Formula, Space group, System, Method, Remark, Result
Ga4Al2PSb5, R3, -, r²SCAN, -, hole mass (harmonic mean over directions) 0.135 m_e
Ir4Sb4Te3S, R3, -, PBEsol, -, hole mass (harmonic mean over directions) 0.298 m_e; energy of mixing from IrSbTe and IrSbS in the P213 structure 48.43 meV/atom
Mo3S2Se3Te, Cm, -, rVV10, -, hole mass (harmonic mean over directions) 0.976 m_e; shear modulus (Hill average) 29.99 GPa; Young's modulus (Hill average) 75.01 GPa; Poisson's ratio (Hill average) 0.251
B3PAsSb, Cm, -, r²SCAN, -, hole mass (harmonic mean over directions) 0.238 m_e
chalcopyrite MgSnSb2, -, -, vdW-DF3-opt1, doubtful: the gap is so narrow that the bands may be inverted, hole mass (harmonic mean over directions) 0.076 m_e
germanium diarsenide, "Pbam, no. 55", "sheet, 2 layers", LDA, -, hole mass (harmonic mean over directions) 1.108 m_e
Ga2Te3Se2, "C2/m, no. 12", -, HSE06+D3(BJ), -, hole mass (harmonic mean over directions) 0.491 m_e; shear modulus (Hill average) 20.73 GPa; Young's modulus (Hill average) 49.55 GPa; highest zone-centre vibration of the computed cell 293.5 cm⁻¹; Poisson's ratio (Hill average) 0.195
Ir4BiAs3S4, "R3, no. 146", -, r²SCAN, -, hole mass (harmonic mean over directions) 0.560 m_e; shear modulus (Hill average) 106.5 GPa; Young's modulus (Hill average) 263.1 GPa; energy of mixing from IrBiS and IrAsS in the P213 structure 53.39 meV/atom; Poisson's ratio (Hill average) 0.236; longitudinal speed of sound in a polycrystal 5.371 km/s
AlGaGe4Sb2, "I-4, no. 82", -, r²SCAN, doubtful: the gap is so narrow that the bands may be inverted, hole mass (harmonic mean over directions) 0.048 m_e
AgInP2Se6, "P-31c, no. 163", -, mBEEF, -, hole mass (harmonic mean over directions) 0.968 m_e
MgHgZn2Se3S, "Cm, no. 8", -, PBEsol, -, hole mass (harmonic mean over directions) 0.301 m_e; shear modulus (Hill average) 20.02 GPa; Young's modulus (Hill average) 53.83 GPa; highest zone-centre vibration of the computed cell 349.4 cm⁻¹; energy of mixing from MgHgZn2Se4 and MgHgZn2S4 in the Cm structure -9.505 meV/atom; Poisson's ratio (Hill average) 0.344
Pb4Sn2Te3Se3, "C2/m, no. 12", -, OFR2, doubtful: the gap is so narrow that the bands may be inverted, hole mass (harmonic mean over directions) 0.113 m_e
SrCaMg4Al4N8, "P1, no. 1", -, LDA, -, hole mass (harmonic mean over directions) 1.190 m_e
Rb3TaSe2Po2, "Fmm2, no. 42", -, r²SCAN, -, hole mass (harmonic mean over directions) 0.859 m_e
Ca2PbBr6, "C2/m, no. 12", -, LDA, -, hole mass (harmonic mean over directions) 1.609 m_e
Be8Se5O3, "Cm, no. 8", -, PBEsol, -, hole mass (harmonic mean over directions) 0.515 m_e; highest zone-centre vibration of the computed cell 742.0 cm⁻¹; median energy of the optical transitions 6.780 eV
RbMgBi, "P4/nmm, no. 129", -, WC, -, hole mass (harmonic mean over directions) 0.404 m_e
Al4TeS5, "Imm2, no. 44", -, OFR2, doubtful, hole mass (harmonic mean over directions) 2.318 m_e
Ga5P2As2Sb, C2, -, PBEsol+D3(BJ), -, hole mass (harmonic mean over directions) 0.136 m_e
SnPbGeBr6, "P312, no. 149", -, vdW-DF3-opt1, -, hole mass (harmonic mean over directions) 0.803 m_e; energy of mixing from Pb2GeBr6 and Sn2GeBr6 in the P-31m structure 0.153 meV/atom
VCdI4, "C2/m, no. 12", -, r2SCAN+D3(BJ), -, hole mass (harmonic mean over directions) 2.312 m_e; largest spin moment on one atom 2.786 μB
Pb3MgZnSn3S8, "Cm, no. 8", -, r²SCAN, -, hole mass (harmonic mean over directions) 0.384 m_e
Zn3SeTe2, "P63mc, no. 186", -, PBEsol, -, hole mass (harmonic mean over directions) 0.208 m_e; shear modulus (Hill average) 24.29 GPa; Young's modulus (Hill average) 63.31 GPa; elastic constant C11 87.81 GPa; elastic constant C12 39.94 GPa
Sn5S8Se2, "C2/m, no. 12", "sheet, 1 layer", r2SCAN+D3(BJ), -, hole mass (harmonic mean over directions) 0.422 m_e
zinc cyanamide, "I-42d, no. 122", -, PBEsol, doubtful, hole mass (harmonic mean over directions) 1.988 m_e
Mg2Al2Se3Te2, P-3m1, "sheet, 2 layers", r2SCAN+D3(BJ), -, hole mass (harmonic mean over directions) 0.582 m_e
In3Ga5Al2P6As4, "C2, no. 5", -, r2SCAN+D3(BJ), -, hole mass (harmonic mean over directions) 0.205 m_e
Li6Sn2SiF18, P3, -, optB88-vdW, doubtful, hole mass (harmonic mean over directions) 7.117 m_e
RbNbI2Cl4, "P-1, no. 2", -, r²SCAN, doubtful, hole mass (harmonic mean over directions) 2.768 m_e
AsP5, "Cm, no. 8", "sheet, 3 layers", rev-vdW-DF2, -, hole mass (harmonic mean over directions) 0.315 m_e
indium(III) phosphate, "I-4, no. 82", -, HSE06, doubtful, hole mass (harmonic mean over directions) 4.004 m_e
LiTaRuSi, F-43m, -, r²SCAN, -, hole mass (harmonic mean over directions) 0.595 m_e